First-principles data

compound, space group, case, functional, remark, result
PuCoC2, Amm2, "ε_biax = +2.25% in the (001) plane, all other strains zero", vdW-DF2, -, density of states within about 0.2 eV of the Fermi level 1.479 states/eV per atom; mean Fermi velocity 0.850 10⁵ m/s; spin polarisation near the Fermi level 91.69 %; largest spin moment on one atom 5.106 μB
ZrMoWO8, Cm, "+1.5% strain along the [010] axis, no transverse cell relaxation", DFT (PBEsol), doubtful, hole mass (harmonic mean over directions) 3.681 m_e